| Compound | Space group | System | Functional | Remark | Result |
|---|---|---|---|---|---|
| dissociative electron attachment to gas-phase TeO2F yielding TeO2⁻ + F | - | - | r2SCAN-D4//ωB97X-D3(BJ) | not checked against measurements | thermochemical reaction threshold ΔE(0 K) 0.36 eV |
| HfO2 on Si(110) with an interfacial SiO2 layer | - | Si dangling bond (backed by three Si, a centre of the Pb family) (charge 0; spin moment 1 μB; 0.9 Å into the Si from the Si/SiO2 interface at the channel's lower face; nearest its centre are Si at 0.0 Å, Si at 2.3 Å and Si at 2.3 Å) in a stack | PBEsol on HSE06 geometries | atoms' shifts narrowly missed their lab check; one small model of the interface | initial-state Si 2p XPS shift produced by the defect at a single atomic site 0.0 Å from its center 0.22 eV; initial-state Si 2p core-level shift (CLS) in binding energy due to the defect for a single atom at 2.3 Å from its centre (lower in value of 2 inequivalent sites there) -0.01 eV; mean initial-state Si 2p core-electron binding energy shift (ΔCEBE) induced by the defect on 2 atoms lying 2.3 Å from its centre, the higher in value of 2 classes at that radius 0.07 eV; initial-state O 1s XPS shift produced by the defect at a single atomic site 3.1 Å from its center 0.00 eV; mean initial-state O 1s core-electron binding energy shift (ΔCEBE) induced by the defect on 2 atoms lying 3.3 Å from its centre 0.03 eV; initial-state Si 2p XPS shift produced by the defect at a single atomic site 3.6 Å from its center 0.02 eV |
| oxidative addition reaction Ru(CO)4 + HCl → RuHCl(CO)4 in the gas phase | - | - | PBE0-D3(BJ)//ωB97X-D3(BJ) | the same calculation in ωB97M-V missed its lab check on activation energies; part of the path wasn't followed, so the barrier may be higher | enthalpy of the singlet transition state relative to the separated reactants at 298 K -16.9 kJ/mol |
| SiO2 on relaxed Si0.75Ge0.25(001) | - | mean line of the regular Si atoms inside the Si0.75Ge0.25 in a stack | PBEsol on HSE06 geometries | one small model of the interface; the alloy is an ordered stand-in; the frozen core made Si's shifts 12% too large in test molecules | 1σ site-to-site variation in initial-state ΔBE(Si 2p) 0.07 eV |
| amorphous In-Ga-Zn-O (In:Ga:Zn = 2:1:1) | - | In atom (neighbours O at 2.07, 2.10, 2.15, 2.19 and 2.40 Å; nearest metal Zn at 3.31 Å; 3.0 Å from the defect) at interstitial H (charge +1; as a hydroxyl; nearest metals Zn at 2.3 Å, Zn at 2.3 Å, In at 2.6 Å, Ga at 2.8 Å and In at 3.0 Å) | HSE06 ΔSCF on r2SCAN geometries | not checked against measurements; a learned potential made the glass; without the cell's charged background, about 0.2 eV higher per unit of positive charge | In 3d XPS binding energy shift vs. the mean over In atoms in the defect-free film 0.69 eV |
| cubic Ru3Sn7 | Im-3m | cell and coordinates from the r²SCAN meta-GGA | LAK | - | ρ₀λ product (constant mean free path approximation) 25.8 ×10⁻¹⁶ Ω m² |
| aqueous conversion of [Cu(H2PO4)2(H2O)4] (octahedral, doublet, ligand bound by 2 phosphoryl O, protonated at phosphoryl O ×4) to [Cu(H2PO4)2(H2O)3] (square pyramidal, doublet, ligand bound by 2 phosphoryl O, protonated at phosphoryl O ×4) | - | balanced by liquid water; ligand, in any protonation state: phosphate | r2SCAN-D4/SMD//B3LYP-D4 with no outer waters | not checked against measurements | standard-state Gibbs free energy change (25 °C) -3.4 kJ/mol |
| the reaction CH2ICHO* + O* → CH2ICO* + OH* on Ru(0001) | - | - | harmonic transition-state theory on RPBE//rev-vdW-DF2 | only an estimate, as no saddle converged; a reactant or product has no intact minimum | common logarithm of the rate constant of the forward reaction in s⁻¹ per site, at 200 °C and unit coverages 4.9; common logarithm of the rate constant of the forward reaction in s⁻¹ per site, at 300 °C and unit coverages 6.5; common logarithm of the rate constant of the forward reaction in s⁻¹ per site, at 400 °C and unit coverages 7.7 |
| CH3NC(CH2)NCH2/RhSi(011) (MnP-type, Si-terminated, axes b < a < c) | - | - | rev-vdW-DF2 | this method missed its lab check | formation energy w.r.t. CH4(g) + NH3(g) + H2(g) 4.32 eV |
| gas-phase reaction e + SnH(NH2) → NH2⁺ + SnH + 2e | - | - | PBE0-D3(BJ)//ωB97X-D3(BJ) | not checked against measurements | thermochemical reaction threshold ΔE(0 K) 14.20 eV |
| amorphous In-Ga-Zn-O (In:Ga:Zn = 1:4:1) | - | O atom (bonded to 1 In and 2 Ga at 1.82 to 2.11 Å), defect-free quenched configuration #2 | r2SCAN with semicore states | such values missed their lab check; a learned potential made the glass | ¹⁷O quadrupolar coupling constant C_Q 3.49 MHz |
| the transition state of the gas-phase ligand exchange WOCl4 + SiH3N(CH3)2 → WO(N(CH3)2)Cl3 + SiH3Cl | - | singlet path | ωB97X-D3(BJ) | - | magnitude of ν_imag 194 cm-1; total Hirshfeld charge of the reactant 1 fragment -0.01 e |